First-principles data

transition-state theory on r2SCAN+rVV10 predicts that the reaction [C4H9O3P]H* + HfCp2Me2 → [C4H9O3P]Hf(C5H5)2Me* + CH4 (HfCp2Me2 = bis(cyclopentadienyl)dimethylhafnium) at a full inhibitor layer of butylphosphonic acid (bound by BuPO3H2 + OH* → PC4H10O3* + H2O; 3.4 per nm²) on amorphous SiO2 surface with an OH density of 4.1 nm⁻² (cell footprint 1.45 nm², gas pressure set to 10 Pa) (remark: not checked against measurements; one patch of a glass that a learned potential made; the slab has a lower form; with estimated vibrations) has an Arrhenius activation energy of the surface reaction starting from the adsorbed state at 250 °C of 0.51 eV, a log10(A / s⁻¹) for the reaction from the adsorbed state at 250 °C of 12.3, a lg(k/s⁻¹) for the reaction starting from the adsorbed state, 250 °C of 7.4, a log10 kr (reverse reaction, kr in s⁻¹) at 250 °C of -4.9 and a log10 of the reactive sticking probability at 250 °C of -4.5.

transition-state theory on r2SCAN+rVV10 gives the reaction N-H* + MoCl5 → N-MoCl4* + HCl at a full inhibitor layer of methanesulfonic acid (bound by MeSO3H + NH2* → CH3SO3* + NH3; 3.4 per nm²), less one molecule per cell, on amorphous Si3N4 with 4.3 NH2 and 4.3 NH per 100 Å² of surface (cell footprint 1.16 nm², gas pressure set to 10 Pa) (remark: not checked against measurements; its edge-sharing tetrahedra may be unusually reactive; one patch of a glass that a learned potential made; the slab has a lower form; with estimated vibrations) an Arrhenius activation energy of the surface reaction starting from the adsorbed state at 400 °C of 0.73 eV, a log10(A / s⁻¹) for the reaction from the adsorbed state at 400 °C of 13.2, a lg(k/s⁻¹) for the reaction starting from the adsorbed state, 400 °C of 7.7, a log10 kr (reverse reaction, kr in s⁻¹) at 400 °C of 10.0, a kB T² d ln k_des/dT for the gaseous product at 400 °C of 1.02 eV and a log10 of the prefactor of desorption of the gaseous product in s⁻¹ at 400 °C of 16.0.